Computed values

- two-atom system of uncharged N and Hf in free space, lowest-energy state found, zero impact parameter, as a function of c.m. collision energy: scalar-relativistic r²SCAN (remark: not checked against measurements; lacks spin-orbit coupling, which matters here) distance of closest approach (at 1 eV) 1.330 Å, distance of closest approach (at 3 eV) 1.291 Å, distance of closest approach (at 10 eV) 1.195 Å, distance of closest approach (at 30 eV) 1.048 Å, distance of closest approach (at 100 eV) 0.847 Å
- two-atom system of uncharged Nb and Tc in free space, lowest-energy state found, zero impact parameter, as a function of c.m. collision energy: scalar-relativistic ωB97M-V (remark: not checked against measurements) distance of closest approach (at 1000 eV) 0.670 Å, distance of closest approach (at 3000 eV) 0.4754 Å
- two-atom system of uncharged Tc and Sb in free space, lowest-energy state found, zero impact parameter, as a function of c.m. collision energy: scalar-relativistic MP2 (remark: not checked against measurements) distance of closest approach (at 1 eV) 1.964 Å, distance of closest approach (at 3 eV) 1.887 Å, distance of closest approach (at 10 eV) 1.725 Å, distance of closest approach (at 100 eV) 1.219 Å
- two-atom system of uncharged Na and Au in free space, lowest-energy state found, zero impact parameter, as a function of c.m. collision energy: scalar-relativistic PBE0 (remark: not checked against measurements) distance of closest approach (at 1000 eV) 0.543 Å, distance of closest approach (at 3000 eV) 0.3736 Å
- two-atom system of uncharged Ru and Pt in free space, lowest-energy state found, zero impact parameter, as a function of c.m. collision energy: scalar-relativistic r²SCAN (remark: not checked against measurements) distance of closest approach (at 300 eV) 0.963 Å, distance of closest approach (at 1000 eV) 0.734 Å, distance of closest approach (at 3000 eV) 0.538 Å
- two-atom system of uncharged Hf and Ir in free space, lowest-energy state found, zero impact parameter, as a function of c.m. collision energy: scalar-relativistic PBE0 (remark: not checked against measurements; lacks spin-orbit coupling, which matters here) distance of closest approach (at 1 eV) 1.694 Å, distance of closest approach (at 3 eV) 1.655 Å, distance of closest approach (at 10 eV) 1.557 Å, distance of closest approach (at 30 eV) 1.407 Å, distance of closest approach (at 100 eV) 1.193 Å
- two-atom system of uncharged Rh and Te in free space, lowest-energy state found, zero impact parameter, as a function of c.m. collision energy: scalar-relativistic ωB97M-V (remark: not checked against measurements) distance of closest approach (at 1 eV) 1.913 Å, distance of closest approach (at 3 eV) 1.839 Å, distance of closest approach (at 10 eV) 1.682 Å, distance of closest approach (at 30 eV) 1.480 Å, distance of closest approach (at 100 eV) 1.221 Å, distance of closest approach (at 300 eV) 0.970 Å
- two-atom system of uncharged Zr and Ru in free space, lowest-energy state found, zero impact parameter, as a function of c.m. collision energy: scalar-relativistic Hartree-Fock (remark: not checked against measurements) distance of closest approach (at 1000 eV) 0.671 Å, distance of closest approach (at 3000 eV) 0.4756 Å
- two-atom system of uncharged Ar and Ga in free space, lowest-energy state found, zero impact parameter, as a function of c.m. collision energy: scalar-relativistic MP2 (remark: not checked against measurements) distance of closest approach (at 1000 eV) 0.514 Å
- two-atom system of uncharged Be and N in free space, lowest-energy state found, zero impact parameter, as a function of c.m. collision energy: scalar-relativistic r²SCAN (remark: not checked against measurements) distance of closest approach (at 1000 eV) 0.170 Å, distance of closest approach (at 3000 eV) 0.0836 Å
- two-atom system of uncharged O and Ta in free space, lowest-energy state found, zero impact parameter, as a function of c.m. collision energy: scalar-relativistic PBE0 (remark: not checked against measurements) distance of closest approach (at 300 eV) 0.674 Å, distance of closest approach (at 1000 eV) 0.4752 Å, distance of closest approach (at 3000 eV) 0.3233 Å
- two-atom system of uncharged Cr and Kr in free space, lowest-energy state found, zero impact parameter, as a function of c.m. collision energy: scalar-relativistic r²SCAN (remark: not checked against measurements) distance of closest approach (at 1000 eV) 0.564 Å, distance of closest approach (at 3000 eV) 0.3902 Å
- two-atom system of uncharged Al and Tl in free space, lowest-energy state found, zero impact parameter, as a function of c.m. collision energy: scalar-relativistic LDA (remark: not checked against measurements) distance of closest approach (at 300 eV) 0.818 Å, distance of closest approach (at 1000 eV) 0.574 Å, distance of closest approach (at 3000 eV) 0.3992 Å
- an isolated pair of neutral Sc and Kr atoms, lowest electronic state found, head-on collision, by centre-of-mass energy: scalar-relativistic CCSD(T) (remark: not checked against measurements) distance of closest approach (at 1 eV) 2.425 Å, distance of closest approach (at 3 eV) 2.083 Å, distance of closest approach (at 10 eV) 1.735 Å, distance of closest approach (at 30 eV) 1.418 Å, distance of closest approach (at 100 eV) 1.081 Å, distance of closest approach (at 300 eV) 0.809 Å
- two-atom system of uncharged Be and W in free space, lowest-energy state found, zero impact parameter, as a function of c.m. collision energy: scalar-relativistic ωB97M-V (remark: not checked against measurements; lacks spin-orbit coupling, which matters here) distance of closest approach (at 1 eV) 1.767 Å, distance of closest approach (at 3 eV) 1.579 Å, distance of closest approach (at 10 eV) 1.298 Å, distance of closest approach (at 30 eV) 1.040 Å, distance of closest approach (at 100 eV) 0.792 Å
- two-atom system of uncharged Zn and W in free space, lowest-energy state found, zero impact parameter, as a function of c.m. collision energy: scalar-relativistic ωB97M-V (remark: not checked against measurements; lacks spin-orbit coupling, which matters here) distance of closest approach (at 1 eV) 2.104 Å, distance of closest approach (at 3 eV) 1.925 Å, distance of closest approach (at 10 eV) 1.659 Å, distance of closest approach (at 30 eV) 1.384 Å, distance of closest approach (at 100 eV) 1.104 Å
- two-atom system of uncharged He and Rh in free space, lowest-energy state found, zero impact parameter, as a function of c.m. collision energy: scalar-relativistic ωB97M-V (remark: not checked against measurements) distance of closest approach (at 1000 eV) 0.270 Å, distance of closest approach (at 3000 eV) 0.1519 Å
- two-atom system of uncharged Zr and Rh in free space, lowest-energy state found, zero impact parameter, as a function of c.m. collision energy: scalar-relativistic CCSD(T) (remark: not checked against measurements) distance of closest approach (at 1 eV) 1.633 Å, distance of closest approach (at 3 eV) 1.589 Å, distance of closest approach (at 10 eV) 1.486 Å, distance of closest approach (at 30 eV) 1.332 Å, distance of closest approach (at 100 eV) 1.115 Å, distance of closest approach (at 300 eV) 0.905 Å
- an isolated pair of neutral Y and Ag atoms, lowest electronic state found, head-on collision, by centre-of-mass energy: scalar-relativistic Hartree-Fock (remark: not checked against measurements) distance of closest approach (at 1 eV) 2.341 Å, distance of closest approach (at 3 eV) 2.096 Å, distance of closest approach (at 10 eV) 1.754 Å, distance of closest approach (at 30 eV) 1.453 Å, distance of closest approach (at 100 eV) 1.159 Å, distance of closest approach (at 300 eV) 0.920 Å
- two-atom system of uncharged Ti and Tl in free space, lowest-energy state found, zero impact parameter, as a function of c.m. collision energy: scalar-relativistic ωB97M-V (remark: not checked against measurements; lacks spin-orbit coupling, which matters here) distance of closest approach (at 1 eV) 2.212 Å, distance of closest approach (at 3 eV) 2.027 Å, distance of closest approach (at 10 eV) 1.751 Å, distance of closest approach (at 30 eV) 1.459 Å, distance of closest approach (at 100 eV) 1.146 Å
- two-atom system of uncharged V and Y in free space, lowest-energy state found, zero impact parameter, as a function of c.m. collision energy: scalar-relativistic PBE0 (remark: not checked against measurements) distance of closest approach (at 1 eV) 1.811 Å, distance of closest approach (at 3 eV) 1.683 Å, distance of closest approach (at 10 eV) 1.493 Å, distance of closest approach (at 30 eV) 1.284 Å, distance of closest approach (at 100 eV) 1.032 Å, distance of closest approach (at 300 eV) 0.805 Å
- two-atom system of uncharged B and Kr in free space, lowest-energy state found, zero impact parameter, as a function of c.m. collision energy: scalar-relativistic MP2 (remark: not checked against measurements) distance of closest approach (at 1 eV) 2.083 Å, distance of closest approach (at 3 eV) 1.699 Å, distance of closest approach (at 10 eV) 1.358 Å, distance of closest approach (at 30 eV) 1.093 Å, distance of closest approach (at 100 eV) 0.810 Å, distance of closest approach (at 300 eV) 0.564 Å
- two-atom system of uncharged F and Lu in free space, lowest-energy state found, zero impact parameter, as a function of c.m. collision energy: scalar-relativistic ωB97M-V (remark: not checked against measurements) distance of closest approach (at 1 eV) 1.398 Å, distance of closest approach (at 3 eV) 1.361 Å, distance of closest approach (at 10 eV) 1.264 Å, distance of closest approach (at 30 eV) 1.106 Å, distance of closest approach (at 100 eV) 0.885 Å, distance of closest approach (at 300 eV) 0.688 Å
- two-atom system of uncharged Ca and Hf in free space, lowest-energy state found, zero impact parameter, as a function of c.m. collision energy: scalar-relativistic MP2 (remark: not checked against measurements) distance of closest approach (at 300 eV) 0.835 Å, distance of closest approach (at 1000 eV) 0.604 Å
- two-atom system of uncharged Na and Sn in free space, lowest-energy state found, zero impact parameter, as a function of c.m. collision energy: scalar-relativistic CCSD(T) (remark: not checked against measurements) distance of closest approach (at 1000 eV) 0.511 Å, distance of closest approach (at 3000 eV) 0.341 Å
- two-atom system of uncharged Rb and Cs in free space, lowest-energy state found, zero impact parameter, as a function of c.m. collision energy: scalar-relativistic ωB97M-V (remark: not checked against measurements) distance of closest approach (at 1 eV) 2.774 Å, distance of closest approach (at 3 eV) 2.435 Å, distance of closest approach (at 10 eV) 2.043 Å, distance of closest approach (at 30 eV) 1.682 Å, distance of closest approach (at 100 eV) 1.294 Å, distance of closest approach (at 300 eV) 0.973 Å
- two-atom system of uncharged Ru and W in free space, lowest-energy state found, zero impact parameter, as a function of c.m. collision energy: scalar-relativistic ωB97M-V (remark: not checked against measurements; lacks spin-orbit coupling, which matters here) distance of closest approach (at 1 eV) 1.673 Å, distance of closest approach (at 3 eV) 1.627 Å, distance of closest approach (at 10 eV) 1.516 Å, distance of closest approach (at 30 eV) 1.362 Å, distance of closest approach (at 100 eV) 1.151 Å
- an isolated pair of neutral Cr and Zr atoms, lowest electronic state found, head-on collision, by centre-of-mass energy: scalar-relativistic ωB97M-V (remark: not checked against measurements) distance of closest approach (at 1 eV) 1.701 Å, distance of closest approach (at 3 eV) 1.591 Å, distance of closest approach (at 10 eV) 1.416 Å, distance of closest approach (at 30 eV) 1.229 Å, distance of closest approach (at 100 eV) 1.002 Å, distance of closest approach (at 300 eV) 0.799 Å
- an isolated pair of neutral S and Y atoms, lowest electronic state found, head-on collision, by centre-of-mass energy: scalar-relativistic PBE0 (remark: not checked against measurements) distance of closest approach (at 1 eV) 1.718 Å, distance of closest approach (at 3 eV) 1.665 Å, distance of closest approach (at 10 eV) 1.532 Å, distance of closest approach (at 30 eV) 1.321 Å, distance of closest approach (at 100 eV) 1.041 Å, distance of closest approach (at 300 eV) 0.782 Å
- two-atom system of uncharged Mg and Kr in free space, lowest-energy state found, zero impact parameter, as a function of c.m. collision energy: scalar-relativistic Hartree-Fock (remark: not checked against measurements) distance of closest approach (at 1 eV) 2.593 Å, distance of closest approach (at 3 eV) 2.073 Å, distance of closest approach (at 10 eV) 1.657 Å, distance of closest approach (at 30 eV) 1.329 Å, distance of closest approach (at 100 eV) 0.969 Å, distance of closest approach (at 300 eV) 0.710 Å
- two-atom system of uncharged Si and Xe in free space, lowest-energy state found, zero impact parameter, as a function of c.m. collision energy: scalar-relativistic ωB97M-V (remark: not checked against measurements) distance of closest approach (at 1 eV) 2.320 Å, distance of closest approach (at 3 eV) 2.061 Å, distance of closest approach (at 10 eV) 1.750 Å, distance of closest approach (at 30 eV) 1.454 Å, distance of closest approach (at 100 eV) 1.108 Å, distance of closest approach (at 300 eV) 0.817 Å
- two-atom system of uncharged Cu and Hf in free space, lowest-energy state found, zero impact parameter, as a function of c.m. collision energy: scalar-relativistic CCSD(T) (remark: not checked against measurements) distance of closest approach (at 300 eV) 0.854 Å